DFT results

Cu1 Ru2 W1 (space group No. 47) by r2SCAN → calculated band gap 0.0 eV